Calculated properties

crystal & symmetry & case & functional & remark & surface energy σ [J/m2] \\
\hline
LiGdHg10Se4S8 & P1 & (001) surface & r2SCAN+rVV10 & - & 0.37 \\
(110)-oriented NdTmO2Te surface & No. 107 & - & DFT-r2SCAN & - & 1.28 \\
(041)-oriented Mo2SiS6 surface & No. 35 & - & r2SCAN+rVV10 & may be polar & 0.67 \\
(111)-oriented NbO2 surface & No. 14 & - & DFT-r2SCAN & - & 1.18 \\
(10-11)-oriented TiTcSi surface & No. 189 & - & DFT-r2SCAN & - & 2.80 \\
(132)-oriented Sr3AlN3 surface & No. 12 & - & r2SCAN+rVV10 & - & 1.10 \\
(110)-oriented KTl3Cr2V2Cl10F2 surface & No. 1 & - & DFT-r2SCAN & perhaps lowered by a distortion & 0.38 \\
(201)-oriented Ba2BeIn2Se6 surface & No. 9 & - & r2SCAN+rVV10 & perhaps lowered by a distortion & 0.45 \\